Calculated properties

crystal; space group; system; functional; result
4H-SiC; -; Ge(Si)-O(C), 4H, charge state +1, S = 1/2, hexagonal C and quasi-cubic Si sites, approximately Cs symmetry; HSE06; "net unpaired spin on all carbon atoms combined 0.23 electrons; net unpaired spin on all germanium atoms combined 0.43 electrons; net unpaired spin on all oxygen atoms combined 0.12 electrons; net unpaired spin on all silicon atoms combined 0.21 electrons"
C; Fd-3m; Si on C's site next to a vacancy of C, charge -1, spin 1/2, about C2h symmetry; DD-PBE0 on HSE06 geometries; "net unpaired spin on all carbon atoms combined 0.98 electrons; net unpaired spin on all silicon atoms combined 0.02 electrons"
baddeleyite-type HfO2; -; C(O)-Sc(Hf), q = +2, S = 1/2, 3-fold coordinated O site with a mean Hf–O distance of 2.08 Å, approximate C1 symmetry; PBEsol on HSE06 geometries; "net unpaired spin on all carbon atoms combined 0.48 electrons; net unpaired spin on all hafnium atoms combined 0.19 electrons; net unpaired spin on all oxygen atoms combined 0.32 electrons; net unpaired spin on all scandium atoms combined 0.01 electrons"